Relaxed structures from a DFT study of interstitial O near the interface of Al2O3 on As-terminated In0.5Ga0.5As(001)

They can include metastable forms and reference structures, such as a clean host or a free molecule. Learned potentials proposed many of the starting structures, and made any amorphous part.

A periodic cell (Al116As112Ga48H8In48O163), relaxed in HSE06:
495
Lattice="11.849 11.7451 0 -11.849 11.7451 0 -0.5169 -0.4714 31.2563" pbc="T T T"
As 4.168 4.764 0.209
As -10.939 12.462 0.236
As 0.935 12.505 0.245
As -3.915 13.829 0.189
As 7.941 13.809 0.237
As 4.166 16.497 0.218
As -3.722 7.768 0.287
As -3.712 19.515 0.273
As -1.184 4.887 0.425
H 5.261 5.811 0.358
As -1.168 16.646 0.406
H 5.268 17.535 0.372
As 0.683 6.548 0.494
As 0.704 18.301 0.486
As -8.38 9.384 0.636
As -2.234 9.724 0.637
As 9.622 9.725 0.63
As 3.464 9.384 0.665
In -0.024 2.784 1.54
In -6.044 8.766 1.535
In 5.81 8.757 1.54
Ga -9.17 11.518 1.603
Ga 2.679 11.524 1.621
In -0.026 14.552 1.552
In -6.094 14.742 1.64
Ga -3.315 11.792 1.725
In 5.747 14.734 1.669
Ga 8.545 11.777 1.752
Ga 2.645 5.77 1.896
Ga -2.825 5.975 1.895
In -0.13 8.657 1.875
Ga 2.651 17.521 1.902
Ga -2.817 17.729 1.88
In -0.116 20.414 1.86
As -7.701 13.118 2.994
As 4.147 13.114 3.022
As -4.445 4.444 3.121
As -1.753 13.187 3.091
As 10.11 13.177 3.103
As -4.445 16.196 3.106
As 4.21 7.243 3.18
As -4.589 10.221 3.193
As 7.267 10.209 3.205
As 4.214 18.997 3.177
As 1.439 4.151 3.277
As 1.409 10.179 3.307
As 1.44 15.915 3.288
As 1.424 21.923 3.301
As -1.682 7.348 3.521
As -1.667 19.099 3.505
In -6.171 11.723 4.624
In -0.247 11.679 4.649
In 5.697 11.722 4.638
Ga -3.137 14.625 4.582
Ga 8.728 14.619 4.588
In 5.747 5.772 4.68
Ga 2.831 8.691 4.681
In 11.623 11.674 4.654
Ga -8.966 14.522 4.67
Ga 2.88 14.537 4.68
In 5.743 17.525 4.677
Ga 2.834 20.438 4.683
In -0.097 5.69 4.753
Ga -3.182 8.813 4.765
Ga 8.687 8.809 4.768
In -0.098 17.45 4.764
As -7.69 10.219 6.142
As 4.162 10.218 6.136
As -10.392 13.084 6.121
As 1.434 13.106 6.106
As -4.511 13.154 6.079
As 7.364 13.152 6.091
As -1.783 4.288 6.16
As 4.204 4.265 6.159
As 1.476 7.225 6.167
As -4.541 7.276 6.159
As 7.319 7.277 6.155
As 10.084 10.247 6.203
As -1.792 10.252 6.197
As -1.796 16.041 6.152
As 4.212 16.023 6.165
As 1.484 18.979 6.174
In -0.124 2.833 7.586
Ga -3.141 5.811 7.603
Ga 2.831 5.759 7.609
In -0.159 8.72 7.586
In -6.106 8.758 7.634
In 5.761 8.767 7.626
Ga -9.05 11.649 7.642
Ga -3.163 11.716 7.614
Ga 2.798 11.679 7.598
Ga 8.73 11.722 7.623
In -6.057 14.575 7.641
In -0.156 14.583 7.588
In 5.826 14.602 7.635
Ga 2.829 17.508 7.616
Ga -3.142 17.559 7.608
In -0.135 20.473 7.611
As 1.419 10.231 9.043
As -4.448 4.338 9.123
As 1.448 4.314 9.078
As -1.78 7.279 9.073
As 4.177 7.25 9.06
As -10.397 10.182 9.122
As -4.502 10.231 9.092
As 7.376 10.242 9.08
As -7.667 13.119 9.117
As 10.141 13.142 9.095
As -1.78 13.154 9.073
As 4.184 13.153 9.069
As -4.502 16.096 9.098
As 1.43 16.064 9.062
As -1.756 19.018 9.076
As 4.173 18.986 9.082
In -0.203 5.766 10.506
Ga 2.811 8.763 10.456
Ga 8.752 8.778 10.546
In -0.176 11.686 10.527
In 5.825 11.744 10.547
Ga -3.133 14.622 10.544
Ga 2.81 14.619 10.53
In -0.194 17.503 10.533
In -0.116 -0.061 10.589
Ga -3.025 2.888 10.569
Ga 2.83 2.88 10.564
In -6.1 5.786 10.567
In 5.732 5.798 10.577
Ga -9.04 8.674 10.573
Ga -3.132 8.769 10.565
In -6.073 11.661 10.611
As 1.335 7.367 11.863
As 4.214 10.212 11.898
As -4.496 7.255 12.011
As -7.618 10.101 12.031
As -1.762 10.261 12.032
As 1.391 13.204 11.974
As 7.447 13.211 12.037
As -1.751 16.015 12.04
As 1.4 18.941 12.01
As -4.495 19.039 11.98
As -1.638 4.269 12.12
As 4.146 4.342 12.101
As 10.135 10.23 12.054
As -10.345 13.164 12.062
As -4.516 13.221 12.053
As 4.175 16.04 12.052
Ga 2.711 5.993 13.302
Ga 2.818 11.685 13.275
Ga -3.138 5.749 13.425
In 5.873 8.883 13.435
Ga -8.981 11.6 13.422
Ga -3.169 17.509 13.397
In -0.177 8.761 13.489
Ga -3.082 11.807 13.491
Ga 8.87 11.815 13.516
In 5.847 14.639 13.545
Ga 2.718 17.449 13.494
In -0.166 20.419 13.493
In -6.058 8.652 13.602
In -6.115 14.602 13.636
In -0.159 14.596 13.602
In 0.024 2.848 13.691
As 4.035 7.482 14.695
As -10.402 10.234 14.835
As 1.42 10.369 14.785
As 4.18 13.058 14.772
As -1.859 7.243 14.856
As -4.359 10.258 14.869
As 7.486 10.365 14.903
As -1.853 18.914 14.873
As 4.053 18.888 14.945
As -7.622 12.941 14.994
As -4.506 16.163 15.041
As -4.477 4.445 15.063
As 1.377 4.787 15.056
As 1.418 16.023 15.133
As -1.583 1.425 15.208
As -1.732 13.174 15.156
In 5.525 5.965 16.132
Ga -3.025 8.821 16.341
Ga 8.792 8.793 16.306
Ga -8.96 8.877 16.307
Ga 2.861 9.029 16.253
In 5.662 11.615 16.349
In -6.039 11.466 16.415
Ga 2.82 14.313 16.41
Ga -3.075 2.996 16.503
In -0.287 17.558 16.478
As 3.226 4.362 16.565
In -6.285 5.738 16.576
In -0.411 5.996 16.595
In -11.884 11.481 16.645
In -0.085 11.611 16.595
Ga -3.142 14.722 16.566
Ga -8.663 13.706 17.153
As -5.212 7.975 17.517
As 6.54 8.008 17.495
As 0.798 8.122 17.515
As 0.757 19.745 17.509
H 8.46 12.106 17.719
As 7.358 13.15 17.743
As 4.61 15.278 17.75
As 4.704 9.676 17.844
H -3.4 12.185 17.844
As 2.151 12.348 17.76
As -7.133 9.577 17.878
As -1.17 9.566 17.924
As -4.54 13.177 17.869
As -1.213 21.204 17.923
As -9.724 11.806 18.122
As -1.812 16.277 18.245
As -1.8 4.517 18.29
O -7.927 14.506 18.933
Al 3.069 4.271 18.959
H 1.147 7.872 18.966
H 1.052 19.432 18.961
Al 3.036 15.665 19.441
O 1.478 4.548 19.745
O -2.231 11.471 19.726
O 1.434 16.368 19.747
O -4.955 5.877 19.839
O 9.568 11.474 19.759
O -4.943 17.646 19.762
O -0.028 1.886 19.896
Al -0.098 3.679 19.902
Al -4.919 7.834 19.92
Al 6.903 7.822 19.905
O 0.006 13.667 19.941
Al -0.139 15.454 19.867
Al -3.205 5.686 20.01
Al -3.19 17.469 19.951
Al 1.576 12.754 20.071
O 3.877 5.26 20.24
O -4.902 9.609 20.211
O 6.912 9.589 20.175
Al 7.439 13.473 20.177
O -7.237 12.107 20.303
O 4.482 12.066 20.319
Al -10.36 12.667 20.298
O -3.065 7.461 20.406
Al -4.429 13.522 20.359
O -3.1 19.24 20.428
Al -1.487 1.055 20.451
O -2.755 2.341 20.489
Al 8.286 10.641 20.504
Al -3.5 10.658 20.523
Al -1.449 12.772 20.484
Al -7.522 13.767 20.521
O -2.699 14.062 20.502
Al 5.584 10.785 20.608
O 3.844 16.886 20.554
Al -6.189 10.84 20.684
O 2.759 14.212 20.659
O 6.079 14.51 20.717
O -5.823 14.584 20.676
Al 5.495 5.72 20.793
Al 4.494 13.666 20.794
Al -6.356 5.722 20.888
O 7.087 11.889 20.917
Al 2.2 5.742 21.018
O -4.677 11.889 21.019
Al 2.159 17.551 21.042
O -6.385 7.49 21.096
O 5.462 7.482 21.088
O -9.309 13.841 21.133
O 1.11 11.554 21.238
O 2.64 7.45 21.381
O -11.052 11.534 21.407
O 2.634 19.238 21.421
O -3.075 16.668 21.547
O -0.683 3.728 21.62
O -3.1 4.92 21.631
O -0.674 15.544 21.594
O 0.421 18.045 21.594
O 0.473 6.174 21.691
Al -2.012 8.21 21.676
O -0.294 8.768 21.806
Al -2.13 19.981 21.777
O -2.679 9.853 21.866
O 9.073 9.904 21.924
O -0.403 20.48 21.928
Al -2.521 3.276 22.033
Al -7.699 8.294 22.012
Al 4.12 8.269 22.011
O -7.138 10.021 22.021
O 4.711 9.995 22.005
Al -2.504 15.033 22.004
O -1.479 0.855 22.273
Al 0.634 10.31 22.32
O -1.35 12.468 22.264
O -5.614 16.857 22.341
O -5.6 5.085 22.414
Al 1.081 7.722 22.37
Al -5.74 15.049 22.429
Al 1.061 19.499 22.415
O 2.265 4.73 22.46
O -4.103 14.246 22.539
O -7.413 14.424 22.544
O 4.424 14.351 22.519
Al 6.188 15.03 22.476
O 2.046 16.477 22.5
Al 0.497 21.989 22.454
Al 0.243 16.647 22.63
Al 2.698 3.048 22.674
Al 0.411 4.699 22.735
O 7.786 14.213 22.656
Al 2.733 14.907 22.745
Al -3.921 5.869 22.945
Al -3.95 17.511 22.862
O -2.598 7.154 22.998
O 1.932 9.334 22.978
O -2.799 18.886 23.033
O -10.007 9.328 23.068
Al 9.699 11.092 23.06
Al -2.132 10.852 23.211
Al -0.459 1.931 23.284
Al -0.439 13.579 23.307
O 1.232 14.181 23.29
O 1.014 2.891 23.368
Al 4.76 10.924 23.581
Al -7.091 10.982 23.579
O -1.805 2.979 23.739
O -7.753 7.694 23.716
O 4.054 7.69 23.726
O -1.767 14.703 23.665
O -0.45 10.676 23.781
O 5.867 12.433 23.768
O -5.977 12.479 23.79
O -0.635 22.378 23.816
O -3.401 11.779 23.987
Al 7.446 13.157 24.047
Al -4.404 13.255 23.997
O 1.192 7.315 24.108
O 8.414 11.654 24.066
O 3.509 12.228 24.114
O -8.355 12.255 24.111
O 1.254 18.943 24.105
O -4.777 7.04 24.23
O 6.12 14.848 24.327
O -5.681 14.911 24.316
O -3.51 16.506 24.295
O -0.377 16.846 24.296
O -3.544 4.843 24.413
O -0.385 5.136 24.354
O 6.069 9.922 24.368
O -5.75 9.992 24.352
Al 4.624 13.637 24.44
Al -7.233 13.696 24.405
Al 2.526 8.559 24.549
O -2.835 9.447 24.507
O -4.896 18.456 24.49
O 3.134 3.183 24.649
Al -3.073 7.725 24.622
Al -9.284 8.515 24.565
O 3.224 15.006 24.616
O 0.173 1.217 24.762
Al -6.467 7.152 24.782
O 8.884 9.155 24.814
O -8.117 9.945 24.829
O 3.711 9.944 24.848
Al -3.176 19.218 24.77
Al -1.886 4.294 24.93
Al 5.229 7.081 24.865
Al -4.175 10.464 24.927
Al -1.893 16.032 24.89
Al 7.66 10.295 24.978
O -0.008 13.104 24.967
Al -5.202 16.504 25.05
Al -5.174 4.59 25.112
Al 1.513 2.354 25.244
Al 1.519 14.114 25.195
O 4.944 5.38 25.278
Al 0.73 6.149 25.339
Al -12.005 11.381 25.339
O 5.114 17.187 25.256
Al 0.838 17.722 25.34
Al -0.146 11.424 25.357
Al -8.865 11.415 25.659
Al 2.984 11.426 25.671
Al 3.472 4.527 25.813
O -3.961 13.412 25.784
O 7.877 13.374 25.824
Al 3.613 16.315 25.811
O -10.532 10.664 25.904
O 1.324 10.704 25.93
O 2.353 5.821 25.973
O -2.295 6.989 25.955
Al -6.552 9.82 25.968
Al 5.251 9.805 25.996
O 2.502 17.605 25.96
O -2.243 18.421 25.98
O -6.942 13.743 26.247
O 0.986 15.427 26.22
O 0.88 3.527 26.326
O 5.232 8.049 26.347
O -6.539 8.061 26.31
O 2.191 8.391 26.316
O -9.428 12.972 26.33
O 2.433 13.026 26.279
O 4.918 13.674 26.261
O 2.233 20.139 26.32
O -1.982 15.173 26.429
O -2.028 3.441 26.48
O -1.529 11.788 26.452
O 10.387 11.86 26.468
Al -2.372 1.664 26.647
O -4.758 10.223 26.567
O 6.986 10.247 26.611
Al -2.348 13.401 26.577
Al -5.314 14.149 26.671
O -5.027 15.912 26.699
Al 6.528 14.046 26.761
O 6.792 15.808 26.765
O -7.451 11.078 26.856
O 4.349 11.07 26.889
O 0.316 18.397 26.91
O 0.237 6.716 26.954
Al -1.262 19.209 27.207
O -0.736 20.936 27.21
Al -1.33 7.563 27.278
O -0.734 9.248 27.272
Al 1.108 9.521 27.339
Al 1.112 21.243 27.324
O 3.418 3.804 27.476
Al 2.099 6.945 27.488
Al -8.373 13.733 27.537
Al 3.48 13.744 27.535
O 3.514 15.561 27.453
Al 2.152 18.695 27.471
Al 10.61 10.782 27.93
Al 1.078 3.59 28.037
Al -6.657 7.593 28.045
Al -1.233 10.834 27.965
Al 1.091 15.378 27.967
Al 5.157 7.591 28.082
Al -4.166 10 28.224
Al 7.648 9.981 28.229
Al -2.182 3.69 28.334
O 3.787 6.496 28.258
O 8.379 8.431 28.334
O -2.491 13.669 28.348
O -4.969 13.778 28.341
Al -2.176 15.447 28.265
Al -5.114 16.59 28.32
O 3.828 18.241 28.261
O -2.507 1.916 28.409
Al -5.113 4.824 28.357
O -5.275 6.562 28.442
O -3.447 8.443 28.361
O -11.408 11.043 28.378
O 0.449 11.116 28.379
O 6.87 13.717 28.419
O 6.552 6.574 28.462
O 9.019 11.09 28.63
Al -7.11 11.192 28.616
Al 4.727 11.181 28.649
O 1.835 13.854 28.607
O 1.833 2.072 28.671
O -0.527 4.072 28.732
O 1.643 5.256 28.726
O 1.752 8.432 28.664
O -2.819 11.111 28.676
O -0.513 15.83 28.663
O 1.683 16.984 28.713
O 1.767 20.151 28.652
O -3.414 4.888 28.785
O -7.153 9.132 28.777
O 4.671 9.135 28.81
O -3.406 16.646 28.751
O -1.513 18.484 28.829
O -1.551 6.737 28.857
O -7.401 13.045 28.888
O 4.432 13.051 28.903
Al 3.579 4.858 28.968
O 6.528 11.132 29.036
O -5.31 11.159 28.975
Al 3.6 16.602 28.973
Al -3.437 6.845 29.115
Al -3.883 12.551 29.133
Al -3.418 18.588 29.091
O -8.885 11.007 29.164
O 2.955 11.023 29.204
Al 7.966 12.504 29.197
O -6.451 15.818 29.169
O 5.413 15.806 29.221
Al -0.116 5.716 29.343
Al -10.323 12.143 29.34
Al 1.536 12.187 29.349
Al -0.097 17.452 29.342
Al -8.8 9.252 29.567
Al 3.024 9.265 29.598
Al -6.178 14.08 29.627
Al 5.653 14.063 29.69
H 9.488 9.473 30.448
H -2.355 9.457 30.457

A periodic cell (Al116As112Ga48H8In48O163, charge -2), relaxed in HSE06:
495
Lattice="11.849 11.7451 0 -11.849 11.7451 0 -0.5169 -0.4714 31.2563" pbc="T T T"
As 4.168 4.747 0.236
As 0.911 12.451 0.215
As -3.907 13.797 0.224
As 7.964 13.83 0.19
As 4.174 16.494 0.216
As -3.721 7.755 0.273
As -10.952 12.47 0.256
As -3.739 19.472 0.299
As -1.193 4.889 0.437
H 5.268 5.784 0.403
As -1.181 16.615 0.413
H 5.264 17.543 0.372
As 0.68 6.541 0.527
As 0.688 18.275 0.499
As 3.456 9.364 0.639
As -2.242 9.709 0.638
As -8.411 9.364 0.676
As 9.599 9.681 0.654
In -6.059 8.743 1.534
In -0.037 14.505 1.528
In -0.049 2.784 1.56
In 5.786 8.738 1.551
Ga -9.198 11.505 1.627
Ga 2.668 11.501 1.599
In 5.76 14.725 1.635
Ga -3.322 11.766 1.742
Ga 8.529 11.773 1.712
In -6.113 14.709 1.662
Ga 2.639 5.753 1.917
Ga -2.84 5.97 1.9
In -0.143 8.655 1.888
Ga 2.641 17.493 1.897
Ga -2.839 17.688 1.889
In -0.145 20.375 1.89
As -7.727 13.095 3.01
As 4.139 13.102 2.982
As -4.463 4.436 3.115
As -1.758 13.162 3.092
As 10.079 13.163 3.096
As -4.462 16.163 3.116
As 4.194 7.229 3.192
As -4.608 10.201 3.19
As 7.251 10.205 3.185
As 4.197 18.974 3.173
As 1.422 4.141 3.291
As 1.406 10.171 3.303
As 1.422 15.874 3.26
As 1.391 21.903 3.311
As -1.7 7.343 3.525
As -1.696 19.053 3.52
In -6.19 11.698 4.63
In 5.661 11.701 4.615
Ga -3.147 14.595 4.585
Ga 8.695 14.605 4.583
In 5.727 5.748 4.686
Ga 2.808 8.675 4.689
In -0.257 11.659 4.654
In 11.587 11.659 4.655
Ga -8.994 14.504 4.685
Ga 2.857 14.505 4.657
In 5.722 17.506 4.677
Ga 2.814 20.415 4.678
In -0.123 5.679 4.761
Ga -3.205 8.803 4.768
Ga 8.654 8.787 4.756
In -0.112 17.4 4.753
As -7.716 10.196 6.134
As 4.135 10.204 6.131
As -10.43 13.069 6.12
As -4.529 13.134 6.074
As 1.422 13.079 6.104
As 7.316 13.135 6.066
As -1.811 16.008 6.149
As 4.157 16.013 6.133
As 1.456 18.948 6.149
As 4.179 4.248 6.162
As -1.821 4.276 6.151
As 1.448 7.216 6.168
As -4.571 7.272 6.151
As 7.292 7.258 6.151
As -1.813 10.241 6.193
As 10.045 10.222 6.187
In -0.171 2.819 7.585
Ga 2.798 5.743 7.611
Ga -3.18 5.803 7.595
In -6.132 8.747 7.641
In -0.194 8.706 7.593
In 5.725 8.745 7.624
Ga -9.081 11.628 7.63
Ga 2.758 11.637 7.617
Ga -3.18 11.704 7.617
Ga 8.676 11.696 7.596
In -6.077 14.556 7.64
In -0.164 14.559 7.589
In 5.746 14.575 7.591
Ga -3.162 17.534 7.6
Ga 2.795 17.497 7.615
In -0.17 20.436 7.581
As -4.566 4.345 9.049
As 1.403 4.305 9.06
As 4.142 7.233 9.055
As -1.815 7.266 9.066
As -10.44 10.151 9.079
As -4.527 10.226 9.087
As 1.386 10.181 9.072
As 7.34 10.217 9.066
As -7.697 13.098 9.093
As -1.782 13.131 9.069
As 4.136 13.13 9.056
As 10.062 13.124 9.052
As -4.516 16.075 9.086
As 1.406 16.051 9.063
As -1.781 18.994 9.059
As 4.125 18.991 9.078
In -0.187 -0.105 10.52
Ga -3.179 2.872 10.462
Ga 2.783 2.853 10.534
In -0.231 5.763 10.515
Ga 2.758 8.686 10.51
Ga 8.721 8.751 10.537
In 5.765 11.706 10.529
Ga -3.126 14.614 10.534
Ga 2.775 14.596 10.537
In -0.213 17.5 10.535
In -6.161 5.787 10.568
In 5.711 5.785 10.562
Ga -9.078 8.693 10.578
Ga -3.165 8.758 10.565
In -6.098 11.663 10.608
In -0.205 11.655 10.552
As -1.86 4.292 11.944
As 4.17 10.18 11.883
As 1.374 1.414 11.956
As 4.128 4.309 12.037
As 1.352 7.239 11.955
As -4.579 7.288 11.998
As -7.685 10.16 12.034
As 10.084 10.216 12.028
As -4.489 13.198 12.024
As 1.369 13.177 11.989
As 7.363 13.195 11.991
As -1.759 16.011 12.043
As -4.511 19.014 11.965
As 1.365 18.955 12.006
As -1.786 10.219 12.05
As 4.129 16.029 12.054
Ga 2.794 11.642 13.292
In -0.304 2.816 13.431
Ga -3.227 5.766 13.392
In 5.792 8.81 13.419
Ga -9.058 11.724 13.385
Ga -3.17 17.515 13.414
Ga 2.66 5.762 13.456
In -0.192 8.697 13.492
Ga -3.113 11.767 13.51
Ga 8.77 11.788 13.481
In -6.074 14.637 13.547
In 5.8 14.618 13.549
Ga 2.675 17.452 13.492
In -0.179 20.46 13.5
In -6.106 8.72 13.597
In -0.18 14.579 13.613
As 4.128 7.294 14.71
As -1.904 7.196 14.839
As -10.418 10.299 14.815
As 1.456 10.267 14.792
As 4.152 13.027 14.79
As 1.224 4.268 14.886
As 7.415 10.323 14.852
As -4.495 10.354 14.931
As -7.741 13.18 14.903
As 4.02 18.91 14.914
As -1.863 18.951 14.878
As -4.487 16.163 15.038
As -1.7 1.377 15.117
As -4.524 4.437 15.051
As 1.385 16.027 15.145
As -1.714 13.11 15.16
Ga 2.916 8.84 16.216
Ga -3.073 8.83 16.282
Ga -8.99 8.903 16.26
Ga 8.804 8.865 16.314
In -0.319 5.787 16.389
In 5.631 5.892 16.38
In -6.31 11.632 16.434
In 5.655 11.583 16.367
Ga 2.794 14.302 16.418
Ga 2.693 2.832 16.464
Ga -3.093 2.974 16.483
In -6.324 5.759 16.545
Ga -3.138 14.685 16.519
In -0.318 17.583 16.493
In -0.054 11.513 16.583
In -11.854 11.615 16.63
As 3.268 5.181 17.072
As 0.778 7.959 17.396
As -5.271 8.007 17.503
As 6.659 8.037 17.52
As 0.751 19.788 17.475
H 8.462 12.098 17.722
As 4.59 15.297 17.738
As 4.733 9.616 17.849
H -3.511 12.107 17.762
As 2.145 12.33 17.77
As -9.695 12.506 17.795
As 7.354 13.135 17.757
As -4.588 13.17 17.824
As -1.162 9.456 17.859
As -7.181 9.605 17.86
As -1.176 21.297 17.898
As -1.759 4.505 18.242
As -1.825 16.265 18.269
H 1.093 7.629 18.838
H 1.082 19.5 18.925
Al 3.243 4.209 19.172
O -7.806 14.489 19.171
Al 3.03 15.661 19.442
O -2.188 11.465 19.737
O -4.934 5.894 19.801
O 9.568 11.46 19.79
O 1.433 16.38 19.768
O -4.938 17.601 19.845
O -0.049 1.891 19.929
Al -0.042 3.663 19.882
O 1.551 4.489 19.863
Al -3.166 5.704 19.93
Al -4.915 7.826 19.902
Al 6.929 7.792 19.93
O 0.007 13.691 19.937
Al -0.14 15.48 19.885
Al -3.191 17.418 20.017
Al 1.572 12.752 20.076
O -4.881 9.591 20.221
O 6.928 9.562 20.221
Al -10.362 12.7 20.161
Al 7.483 13.449 20.202
Al -4.445 13.474 20.272
O -3.054 7.478 20.414
O -7.207 12.05 20.424
O 4.459 12.035 20.369
Al -1.465 12.829 20.426
O -3.068 19.194 20.433
O -2.705 2.274 20.523
Al -3.467 10.626 20.488
Al 8.295 10.633 20.544
O -2.745 14.075 20.521
Al -1.416 0.964 20.559
O 3.914 5.152 20.61
Al 5.592 10.762 20.613
O 2.762 14.21 20.647
O 3.837 16.882 20.562
Al -7.513 13.709 20.659
O 6.087 14.48 20.714
Al -6.352 5.714 20.832
Al -6.139 10.81 20.757
Al 4.498 13.649 20.8
O -5.739 14.512 20.807
Al 5.544 5.678 20.941
O 7.078 11.872 20.932
O -4.61 11.866 21.029
O -6.385 7.474 21.088
O -11.113 11.427 21.105
Al 2.152 17.551 21.054
Al 2.226 5.648 21.154
O 5.521 7.455 21.151
O -9.333 13.682 21.216
O 1.073 11.571 21.265
O 2.634 19.235 21.422
O -3.066 4.914 21.537
O 2.687 7.392 21.479
O -0.67 3.775 21.587
O -0.661 15.529 21.631
O -3.066 16.663 21.646
O 0.406 18.072 21.605
O 0.476 6.252 21.66
Al -2.04 8.215 21.737
Al -2.065 19.956 21.721
O -0.306 8.762 21.858
O -2.68 9.878 21.907
O 9.101 9.85 21.916
O -0.373 20.534 21.919
Al -2.474 3.282 21.995
Al 4.181 8.239 22.041
Al -7.694 8.268 22.024
O 4.749 9.977 22.042
O -7.095 9.967 22.07
Al -2.532 15.007 22.054
O -1.371 12.57 22.236
Al 0.64 10.299 22.332
O -1.461 0.78 22.379
O -5.591 5.087 22.354
Al 1.121 7.745 22.389
Al 1.067 19.549 22.389
Al 0.539 22.066 22.371
O 4.42 14.376 22.515
Al -5.706 14.986 22.512
Al 6.19 15.029 22.467
O 2.022 16.497 22.528
O -5.558 16.811 22.483
O 1.992 4.518 22.576
O 7.806 14.269 22.632
O -7.44 14.392 22.602
Al 2.599 2.858 22.73
Al 0.228 4.847 22.661
O -4.038 14.218 22.721
Al 0.214 16.687 22.654
Al -3.923 5.78 22.839
Al 2.745 14.936 22.761
O -2.734 7.139 23.013
O 1.933 9.343 23.012
O -9.977 9.382 23.026
Al -2.075 11.079 23.032
Al -3.914 17.574 22.968
O -2.611 18.87 23.035
Al 9.694 10.856 23.233
Al -0.393 13.632 23.294
O 1.275 14.159 23.288
Al -0.601 1.836 23.522
O 1.115 2.227 23.591
Al -7.085 10.933 23.615
Al 4.824 10.957 23.589
O -1.774 3.116 23.701
O -7.8 7.694 23.737
O -0.5 10.697 23.742
O -1.727 14.719 23.702
O 4.126 7.679 23.757
O -5.972 12.411 23.808
O 5.915 12.504 23.752
O -0.477 22.498 23.836
O -3.379 11.623 24.04
Al 7.508 13.223 24.019
O 1.283 7.268 24.111
O 8.445 11.728 24.059
O 3.571 12.231 24.133
Al -4.385 13.114 24.051
O 1.208 19.021 24.095
O -8.341 12.221 24.157
O -3.539 4.829 24.316
O -0.338 5.149 24.334
O 6.116 14.942 24.318
O -0.397 16.88 24.341
O -4.77 18.723 24.312
O -4.883 6.798 24.446
O -5.76 9.912 24.395
O 6.145 10.015 24.417
Al -7.238 13.655 24.433
O -5.713 14.817 24.391
O -3.515 16.548 24.43
Al 4.666 13.675 24.452
Al 2.597 8.534 24.555
Al -9.324 8.561 24.559
O 9.034 9.39 24.559
O 3.212 14.986 24.632
O 3.167 3.194 24.73
Al -3.146 7.467 24.741
Al -3.074 19.419 24.672
Al 5.381 7.111 24.832
O -2.909 9.143 24.844
O 3.771 9.931 24.847
Al -6.588 7.134 24.867
O -8.134 9.936 24.872
O 0.015 13.066 24.933
Al -1.88 15.988 24.93
Al -1.905 4.452 24.96
Al -5.206 4.772 25.049
Al -4.149 10.28 24.979
Al 7.728 10.42 25.031
Al -5.167 16.329 25.116
Al 1.549 14.059 25.203
O -0.482 1.422 25.273
Al 1.535 2.404 25.34
O 5.104 5.408 25.3
Al 0.861 6.056 25.324
Al -0.145 11.394 25.333
O 4.977 17.177 25.291
Al 0.783 17.837 25.337
Al -12.103 11.397 25.464
Al -8.881 11.41 25.693
Al 3.024 11.395 25.662
Al 3.6 4.535 25.839
O -3.946 13.324 25.822
O 7.994 13.463 25.76
Al 3.523 16.298 25.833
O -2.2 6.612 25.932
O -10.572 10.713 25.938
O 1.337 10.678 25.896
O 2.493 5.836 25.98
Al -6.573 9.816 26.018
Al 5.319 9.801 26.011
O 2.415 17.599 25.975
O -2.289 18.679 25.998
O 5.319 8.042 26.344
O 2.255 8.393 26.32
O 2.48 12.983 26.289
O -6.946 13.643 26.289
O 4.987 13.716 26.269
O 0.983 15.324 26.251
O 2.166 20.146 26.317
Al -2.116 1.656 26.444
O 0.938 3.639 26.361
O -6.607 8.063 26.375
O -9.47 12.971 26.364
O -1.986 3.525 26.45
O 10.182 11.561 26.533
O -1.496 11.752 26.464
O -1.99 15.13 26.468
O -4.828 10.247 26.617
O 7.102 10.185 26.649
Al -2.337 13.346 26.624
O -5.025 4.174 26.698
Al -5.316 14.022 26.724
Al 6.633 14.146 26.668
O -5.029 15.784 26.767
O 0.334 6.666 26.913
O -7.503 11.049 26.916
O 4.409 11.066 26.881
O 0.271 18.396 26.945
Al -1.257 7.431 27.205
O -0.718 9.152 27.221
Al 1.125 9.484 27.314
Al -1.281 19.231 27.291
O -0.713 20.909 27.356
Al 1.103 21.262 27.363
O 3.513 3.796 27.497
Al 2.162 6.944 27.482
Al 3.528 13.727 27.526
O 3.466 15.542 27.472
Al 2.116 18.693 27.491
Al -8.36 13.72 27.568
Al -1.232 10.732 27.938
Al 1.109 15.324 27.984
Al 1.08 3.606 28.082
Al -6.684 7.58 28.101
Al 5.209 7.569 28.074
Al 10.588 10.737 28.053
Al -2.165 3.68 28.246
Al -4.18 9.95 28.234
O -2.391 1.88 28.267
Al -5.103 4.829 28.327
O 3.833 6.48 28.281
O -3.449 8.391 28.307
Al 7.673 9.989 28.322
O 6.954 13.792 28.348
Al -2.169 15.385 28.316
O 3.796 18.228 28.274
O 8.376 8.427 28.448
O 0.454 11.027 28.362
O -11.413 11.084 28.401
O -2.484 13.611 28.39
O -4.966 13.682 28.391
Al -5.096 16.528 28.36
O -5.291 6.558 28.475
O -5.263 18.264 28.454
Al 4.758 11.196 28.639
O 1.85 13.797 28.62
O 1.85 2.087 28.689
O 1.784 8.406 28.653
O -2.811 11.046 28.665
Al -7.116 11.158 28.672
O -0.504 15.769 28.691
O 1.661 16.958 28.731
O 1.771 20.155 28.67
O -0.525 4.06 28.76
O -3.399 4.877 28.768
O 1.675 5.232 28.77
O -1.508 6.712 28.828
O -7.172 9.117 28.843
O 4.714 9.112 28.8
O 9.041 11.061 28.826
O -3.395 16.586 28.786
O -7.404 13.019 28.932
O 4.479 13.048 28.891
O -1.536 18.427 28.866
Al 3.605 4.843 28.998
O -5.308 11.096 29.043
O 6.535 11.175 29.015
Al 3.594 16.585 28.981
Al -3.41 6.815 29.102
Al 8.072 12.581 29.113
Al -3.43 18.551 29.131
O -8.898 11.001 29.223
O 2.983 11.006 29.179
Al -3.871 12.474 29.182
O -6.416 15.776 29.24
O 5.419 15.798 29.186
Al 1.536 12.133 29.323
Al -0.104 5.691 29.391
Al -10.322 12.156 29.376
Al -0.108 17.395 29.363
Al -8.822 9.246 29.616
Al 3.063 9.247 29.573
Al 5.724 14.06 29.623
Al -6.164 14.033 29.675
H -2.355 9.451 30.461
H -2.353 21.133 30.478
